Simulation summary

r2SCAN+rVV10 gives AgCuSnTe$_3$ (space group Cc) a magnetization M of 0.0 μB per atom. HSE06+D3 predicts that HgGa$_4$As$_4$S (space group R3m) has a magnetization M of 0.0 μB per atom. r²SCAN gives LaRh2Sn (space group P63/mmc) a magnetization M of 0.0 μB per atom. r²SCAN gives Zr$_5$Mo (space group C2/m) a magnetization M of 0.0 μB per atom. r²SCAN predicts that La$_2$Pt$_7$In$_{12}$ (space group P$\bar{6}$) has a magnetization M of 0.0 μB per atom. HSEsol gives Sr$_8$Ca$_{15}$ZnSb$_{16}$ (space group Cm) a magnetization M of 0.0 μB per atom. r²SCAN gives ordered InTe$_{0.5}$Se$_{0.5}$ (space group R3m) a magnetization M of 0.0 μB per atom. r2SCAN+rVV10 gives ZnGa$_2$SiAs$_4$ (space group I$\bar{4}$2m) a magnetization M of 0.0 μB per atom.